HSE06 predicts that Ta incorporated on the Hf sublattice adjacent to Y incorporated on the Hf sublattice in ferroelectric orthorhombic hafnium dioxide (charge +1, spin 1/2, about C1 symmetry, nucleus: O with 2 Hf at 2.11 to 2.15 Å, 1 Y at 2.37 Å and 1 O at 2.38 Å, with the most spin) (remark: the electron may be partly the host's own) has an isotropic ¹⁷O hyperfine coupling a of -50.0 MHz, an axial ¹⁷O hyperfine coupling b (A∥ = a + 2b) of -103 MHz, a quadrupole coupling eQVzz/h of ¹⁷O of -11.4 MHz, a field-gradient asymmetry η of 0.14, a net spin on the atom (in its Voronoi cell) of 0.667 electrons and a net s spin on the atom (in its PAW sphere) of 0.011 electrons.

DD-PBE0 on HSE06 geometries gives La incorporated on the Al sublattice adjacent to Zn incorporated on the Al sublattice in corundum (aluminium oxide) (charge 0, spin 1/2, about C1 symmetry, nucleus: O with 3 Al at 1.85 to 1.97 Å, with the most spin) an isotropic ¹⁷O hyperfine coupling a of -71.4 MHz, an axial ¹⁷O hyperfine coupling b (A∥ = a + 2b) of -95.6 MHz, a quadrupole coupling eQVzz/h of ¹⁷O of -9.12 MHz and a net spin on the atom (in its Voronoi cell) of 0.583 electrons.